First-principles data

[optB88-vdW] MoHfSiN [R3m]: electronic DOS in a window of about ±0.2 eV centered on the Fermi energy = 0.742 states/eV per atom, mean Fermi velocity ⟨vF⟩ = 3.080 10⁵ m/s
[r2SCAN meta-GGA] rock-salt YSb [Fm-3m], at 1.5 gigapascals: electronic DOS in a window of about ±0.2 eV centered on the Fermi energy = 0.113 states/eV per atom
[GGA-PBEsol] PbMoO5 [Amm2], on the lattice of SnMoO5 (remark: doubtful): electronic DOS in a window of about ±0.2 eV centered on the Fermi energy = 0.066 states/eV per atom
[r2SCAN meta-GGA] Ag2Hg [P6/mmm], fixed Ag2Bi cell: electronic DOS in a window of about ±0.2 eV centered on the Fermi energy = 0.373 states/eV per atom